{"compound": "monoclinic Cl₇Cu₂Sn₂", "space_group": "C2/m", "method": "HSE06 hybrid DFT", "computed least direct gap [eV]": 1.09, "computed band gap with spin-orbit coupling [eV]": 1.04}
{"compound": "orthorhombic Se₅Tl₂U₂", "space_group": "Cmce", "method": "HSE06 hybrid DFT", "computed least direct gap [eV]": 1.25}
{"compound": "monoclinic F₆KLi₂Rh", "space_group": "C2/c", "method": "HSE06 hybrid DFT", "computed least direct gap [eV]": 4.61, "computed band gap with spin-orbit coupling [eV]": 4.47}
{"compound": "trigonal Cd₂Cs₃F₉Pb", "space_group": "P3̄m1", "method": "HSE06 hybrid DFT", "computed least direct gap [eV]": 5.83, "computed band gap with spin-orbit coupling [eV]": 4.67, "computed least direct gap with spin-orbit coupling [eV]": 5.56}
{"compound": "Mg3NpZr2N6", "space_group": "C2/m", "method": "r2SCAN meta-GGA", "computed least direct gap [eV]": 0.38, "computed band gap with spin-orbit coupling [eV]": 0.20}
{"compound": "triclinic As₃H₅O₁₀", "space_group": "P1̄", "method": "HSE06 hybrid DFT", "computed least direct gap [eV]": 5.57, "computed band gap with spin-orbit coupling [eV]": 5.54}
{"compound": "monoclinic CsNaTe₃Th", "space_group": "P2₁/m", "method": "r²SCAN+rVV10", "computed least direct gap [eV]": 1.84, "computed band gap with spin-orbit coupling [eV]": 1.66}
{"compound": "monoclinic Ba₄I₂N₄W", "space_group": "P2₁", "method": "r²SCAN+rVV10", "computed least direct gap [eV]": 2.90, "computed band gap with spin-orbit coupling [eV]": 2.85}
{"compound": "monoclinic C₁₂H₁₆Cl₂CuN₄O₄", "space_group": "P2₁/c", "method": "r²SCAN+rVV10", "computed least direct gap [eV]": 1.77}
{"compound": "orthorhombic BaInLaO₄", "space_group": "Pca2₁", "method": "HSE06 hybrid DFT", "computed least direct gap [eV]": 4.16, "computed band gap with spin-orbit coupling [eV]": 4.16}
{"compound": "trigonal FeGa₂S₄", "space_group": "P3̄m1", "method": "HSE06 hybrid DFT", "computed least direct gap [eV]": 1.90}
{"compound": "tetragonal CeF₈NaRb₂", "space_group": "I4̄m2", "method": "HSE06 hybrid DFT", "computed least direct gap [eV]": 0.39}
{"compound": "hexagonal AlGd₃S₇V", "space_group": "P6₃", "method": "HSE06 hybrid DFT", "computed least direct gap [eV]": 2.41}
{"compound": "triclinic B₂FeGeO₆", "space_group": "P1̄", "method": "HSE06 hybrid DFT", "computed least direct gap [eV]": 3.94}
{"compound": "tetragonal Cs₂FI₅Pa", "space_group": "I4mm", "method": "HSE06 hybrid DFT", "computed least direct gap [eV]": 3.22}
{"compound": "C15H18N2O", "space_group": "P1", "method": "HSE06 hybrid DFT", "computed least direct gap [eV]": 4.86, "computed band gap with spin-orbit coupling [eV]": 4.59}
{"compound": "rhombohedral As₂BeK₂Rb₂", "space_group": "R3̄m", "method": "HSE06 hybrid DFT", "computed least direct gap [eV]": 1.51, "computed band gap with spin-orbit coupling [eV]": 1.42}
{"compound": "monoclinic IrK₂O₄Rb₂", "space_group": "C2/m", "method": "HSE06 hybrid DFT", "computed least direct gap [eV]": 2.37}
{"compound": "monoclinic C₅H₃NOS", "space_group": "P2₁/c", "method": "HSE06 hybrid DFT", "computed least direct gap [eV]": 3.59, "computed band gap with spin-orbit coupling [eV]": 3.55}
{"compound": "rhombohedral NdO₁₂Sb₅", "space_group": "R3̄m", "method": "HSE06 hybrid DFT", "remark": "4f levels left out", "computed least direct gap [eV]": 4.93, "computed band gap with spin-orbit coupling [eV]": 4.68, "computed least direct gap with spin-orbit coupling [eV]": 4.92}
{"compound": "orthorhombic Cs₃O₃Ru", "space_group": "Cmcm", "method": "HSE06 hybrid DFT", "computed least direct gap [eV]": 2.35}
{"compound": "monoclinic C₁₅H₁₇BrN₂O₄", "space_group": "P2₁", "method": "HSE06 hybrid DFT", "computed least direct gap [eV]": 5.59, "computed band gap with spin-orbit coupling [eV]": 5.56}
{"compound": "cubic Cl₆NaRhTl₂", "space_group": "Fm3̄m", "method": "HSE06 hybrid DFT", "computed least direct gap [eV]": 2.98, "computed band gap with spin-orbit coupling [eV]": 2.88, "computed least direct gap with spin-orbit coupling [eV]": 2.91}
{"compound": "triclinic (C₆H₁₂N₁₀)Cl₂", "space_group": "P1̄", "method": "HSE06 hybrid DFT", "computed least direct gap [eV]": 3.18, "computed band gap with spin-orbit coupling [eV]": 3.01}
{"compound": "monoclinic BiC₂CsO₆", "space_group": "C2/c", "method": "HSE06 hybrid DFT", "computed least direct gap [eV]": 5.83, "computed band gap with spin-orbit coupling [eV]": 4.85, "computed least direct gap with spin-orbit coupling [eV]": 4.86}
{"compound": "Sc4In2O9", "space_group": "P-3c1", "method": "HSE06 hybrid DFT", "computed least direct gap [eV]": 5.43, "computed band gap with spin-orbit coupling [eV]": 5.43}
{"compound": "tetragonal CuMg₄O₅", "space_group": "I4/mmm", "method": "HSE06 hybrid DFT", "computed least direct gap [eV]": 2.02}
{"compound": "monoclinic Al₃S₅Tl", "space_group": "C2/m", "method": "HSE06 hybrid DFT", "computed least direct gap [eV]": 3.20, "computed band gap with spin-orbit coupling [eV]": 2.45, "computed least direct gap with spin-orbit coupling [eV]": 3.13}
{"compound": "triclinic ClF₃Ni", "space_group": "P1", "method": "HSE06 hybrid DFT", "computed least direct gap [eV]": 1.07}
{"compound": "monoclinic N₆Rb₂Re₂Th", "space_group": "C2/m", "method": "HSE06 hybrid DFT", "computed least direct gap [eV]": 2.66, "computed band gap with spin-orbit coupling [eV]": 2.11, "computed least direct gap with spin-orbit coupling [eV]": 2.59}
{"compound": "orthorhombic AlMgO₄Sc", "space_group": "Imma", "method": "HSE06 hybrid DFT", "computed least direct gap [eV]": 5.58, "computed band gap with spin-orbit coupling [eV]": 5.58}
{"compound": "monoclinic MnNbO₄", "space_group": "P2/c", "method": "HSE06 hybrid DFT", "computed least direct gap [eV]": 2.05}